BaGe4O9 [P321], +1.6% biaxial strain in the (11-20) plane by r2SCAN => static dielectric constant 11
MgCdBe2Se4 [P3m1] by PBEsol => static dielectric constant 9
Sr2Ag2SeTeF2 [Cm] by PBEsol (remark: doubtful) => static dielectric constant 15
BaCaPCl [R3m] by PBEsol => static dielectric constant 16
B1 rubidium fluoride, -2% uniaxial strain along [110] by PBEsol => static dielectric constant 7; vs measured: unstrained RbF (rock-salt, Fm-3m): static permittivity 6.2
Ca2SeF2 [P-3m1] by LDA => static dielectric constant 9
ferroelectric LiNbO3 [R3c] by PBEsol => static dielectric constant 39; vs measured: static permittivity 28 (single crystal, along polar axis)
Cu3AuS2 [R32] by SG4 => static dielectric constant 19